Calculated properties

Calculations on the (11-20) surface of MgPb3S4 [R-3m] (10.1 Å film) with DFT (r2SCAN) yield a CBM depth below vacuum of 3.85 eV.

With WC, we obtain for the (110) surface of SrV2O6 [C2/m] (13.4 Å film) a CBM depth below vacuum of 4.15 eV.

With HSE12s, we obtain for the (101) face of silver mercuric iodide (Ag₂HgI₄) [I4̄2m] (5.7-Å-thick slab) a CBM depth below vacuum of 3.66 eV.

With HISS, we obtain for a 2D sheet of BiInS a CBM depth below vacuum of 3.14 eV.